Calculated properties

When a neutral scandium vacancy defect (Vac<sub>Sc</sub>) in LaScPd<sub>6</sub> (space group No. 123) (32-atom supercell, referenced to the pure elements) is calculated with rVV10 (remark: doubtful: it includes the strain energy of another functional's geometry), the E<sub>f</sub> is 4.6 eV. We ran GGA-PBEsol on a neutral oxygen vacancy defect (Vac<sub>O</sub>) in cubic spinel copper chromite (28-atom supercell, referenced to the pure elements) and found that its E<sub>f</sub> is 4.6 eV. We ran r²SCAN on substitutional radium on the rubidium site (Ra<sub>Rb</sub>) (site 1 of 2) in hexagonal rubidium hexafluorogermanate (space group No. 186) (1 in every 8 substituted) (remark: doubtful: the cell isn't fully relaxed) and found that its total magnetization of the cell is 1 Bohr magnetons and its max. atomic spin moment m<sub>s</sub> is 0.285 Bohr magnetons. When substitutional lithium on the silver site (Li<sub>Ag</sub>) in LaAu<sub>10</sub>Ag<sub>2</sub> (space group No. 2) (1 in every 4 substituted) is calculated with HSE, the average DOS within approximately ±0.4 eV of the Fermi level is 0.249 states/eV per atom. When the (001) surface of Y<sub>2</sub>Pt (space group No. 62) (film 13.1 angstroms in thickness) is calculated with r²SCAN, the vacuum work function is 2.8 eV. When the (010) surface of Au<sub>3</sub>InSbBi (space group No. 11) (film 8.2 angstroms in thickness) is calculated with r²SCAN, the vacuum work function is 4.1 eV. We ran PET-OMat-S (machine-learned potential) on the (100) surface of Ni2CuIn (space group I-4m2) (5.6 Å film) and found that its specific surface energy is 1.5 J m⁻². We ran HSE on the (0001) surface of D024 ZrPt<sub>3</sub> (film 11.5 angstroms in thickness) and found that its average DOS within approximately ±0.2 eV of the Fermi level is 0.287 states/eV per atom. We ran r²SCAN on substitutional nickel on the platinum site (Ni<sub>Pt</sub>) (site 3 of 3) in Pt<sub>5</sub>Au (space group No. 123) (doped with 5% nickel) and found that its near-E<sub>F</sub> spin polarization is -11.14 %, its total magnetization of the cell is 4.184 Bohr magnetons and its max. atomic spin moment m<sub>s</sub> is 1.141 Bohr magnetons. When the (110) surface of FePt<sub>5</sub>Zn<sub>4</sub> (space group No. 123) (film 4.0 angstroms in thickness) is calculated with HISS, the calculated energy band gap is 0.0 eV. We ran HSE on CuNi<sub>2</sub>Ag<sub>3</sub>Al<sub>2</sub> (space group No. 25) and found that its average DOS within approximately ±0.4 eV of the Fermi level is 0.308 states/eV per atom and its ΔE<sub>mix</sub> vs. Pmm2 Cu<sub>3</sub>Ag<sub>3</sub>Al<sub>2</sub> and Pmm2 Ni<sub>3</sub>Ag<sub>3</sub>Al<sub>2</sub> is -12.47 meV atom⁻¹. We ran GGA-PBEsol on a (001) thin film of Ti<sub>4</sub>CSb<sub>2</sub> (roughly 14 angstroms thick, using the ordered phase's crystallographic axes, outermost titanium atoms replaced by vanadium) and found that its average DOS within approximately ±0.2 eV of the Fermi level is 0.752 states/eV per atom and its near-E<sub>F</sub> spin polarization is -0.64 %. When a 2D form of NpSeO<sub>5</sub> is calculated with GGA-PBEsol, the max. atomic spin moment m<sub>s</sub> is 0.767 Bohr magnetons. We ran SCAN0 on a neutral silicon vacancy defect (Vac<sub>Si</sub>) in tugtupite (Na<sub>4</sub>BeAlSi<sub>4</sub>O<sub>12</sub>Cl) (supercell of 46 atoms) and found that its calculated gap between the highest occupied and lowest unoccupied levels is 3.277 eV, its total magnetization of the cell is 4 Bohr magnetons and its max. atomic spin moment m<sub>s</sub> is 0.912 Bohr magnetons. We ran HSE on a neutral La vacancy (14-fold site) in La5SnGe2 (space group Fmmm) (32-atom cell) and found that its average DOS within approximately ±0.4 eV of the Fermi level is 0.785 states/eV per atom. When a (110) thin film of ScNi (ca. 9 Å thick) is calculated with LDA, the calculated energy band gap is 0.0 eV. When the (010) surface of TiCu2 (space group Cmcm) (11.3 Å film) is calculated with HSEsol, the average DOS within approximately ±0.4 eV of the Fermi level is 0.405 states/eV per atom. When substitutional selenium on the oxygen site (Se<sub>O</sub>) (site 5 of 6) in monoclinic strontium metaniobate (1 in every 24 substituted) is calculated with HSE, the substitution energy E<sub>sub</sub> is 4.8 eV. We ran r²SCAN on a 2D form of tungsten diselenide and found that its electron affinity χ is 3.7 eV. We ran HSE on the (010) surface of LaNi2Zn5 (space group Immm) (7.2 Å film) and found that its average DOS within approximately ±0.2 eV of the Fermi level is 0.475 states/eV per atom. When a neutral niobium vacancy defect (Vac<sub>Nb</sub>) in NbPd<sub>6</sub>Zn (space group No. 123) (32-atom supercell, referenced to the pure elements) is calculated with HSE (remark: doubtful: it includes the strain energy of another functional's geometry), the E<sub>f</sub> is 4.2 eV. When a neutral cesium vacancy defect (Vac<sub>Cs</sub>) (site 3 of 3) in Cs<sub>3</sub>RbCd<sub>2</sub>Pb<sub>2</sub> (space group No. 6) (32-atom supercell, referenced to the pure elements) is calculated with r²SCAN, the E<sub>f</sub> is 1.1 eV. When a (001) thin film of BaMgS<sub>2</sub> (roughly 9 angstroms thick, using the ordered phase's crystallographic axes, outermost barium atoms replaced by calcium) is calculated with WC, the calculated energy band gap is 2.2 eV. When Ba<sub>2</sub>CoAgN (space group No. 123) is calculated with vdW-DF2, the average DOS within approximately ±0.4 eV of the Fermi level is 0.526 states/eV per atom.